r²SCAN with spin–orbit coupling gives electrons in AgAl3As2Se2 (P-4m2) a thermoelectric power at 900 K and a carrier density of 1e+18 cm⁻³ of -529 μV K⁻¹, a thermoelectric power at 900 K and a carrier density of 1e+19 cm⁻³ of -341 μV K⁻¹, a thermoelectric power at 900 K and a carrier density of 1e+20 cm⁻³ of -198 μV K⁻¹ and a thermoelectric power at 900 K and a carrier density of 1e+21 cm⁻³ of -105 μV K⁻¹.

r²SCAN with spin–orbit coupling gives holes in Sr3MoO6 (#12) a thermoelectric power at 900 K and a carrier density of 1e+18 cm⁻³ of 855 μV K⁻¹, a thermoelectric power at 900 K and a carrier density of 1e+19 cm⁻³ of 657 μV K⁻¹, a thermoelectric power at 900 K and a carrier density of 1e+20 cm⁻³ of 459 μV K⁻¹ and a thermoelectric power at 900 K and a carrier density of 1e+21 cm⁻³ of 267 μV K⁻¹.

HSE06 with spin–orbit coupling gives electrons in BaBiNbO6 (P-31c) a thermoelectric power at 900 K and a carrier density of 1e+18 cm⁻³ of -650 μV K⁻¹, a thermoelectric power at 900 K and a carrier density of 1e+19 cm⁻³ of -452 μV K⁻¹, a thermoelectric power at 900 K and a carrier density of 1e+20 cm⁻³ of -255 μV K⁻¹ and a thermoelectric power at 900 K and a carrier density of 1e+21 cm⁻³ of -73 μV K⁻¹.

HSE06 with spin–orbit coupling gives electrons in Na2UO4 (Pbam) (remark: The electrons are so heavy that they may hop rather than move in bands, which the calculation assumes) a thermoelectric power at 900 K and a carrier density of 1e+18 cm⁻³ of -861 μV K⁻¹, a thermoelectric power at 900 K and a carrier density of 1e+19 cm⁻³ of -662 μV K⁻¹, a thermoelectric power at 900 K and a carrier density of 1e+20 cm⁻³ of -464 μV K⁻¹ and a thermoelectric power at 900 K and a carrier density of 1e+21 cm⁻³ of -262 μV K⁻¹.